## InGaZnO4 (#10), (V_In + Mg_Zn) complex, alloy with ordered site occupancy
DFT-HSE06 results
remark: Mg_Zn–v_In(-2) can rearrange into a lower defect; Mg_Zn–v_In(-3) can rearrange into a lower defect; Mg_Zn–v_In can rearrange into a lower defect
ε(2-/3-) − E_v: 1.52 eV
E_c − ε(2-/3-): 1.46 eV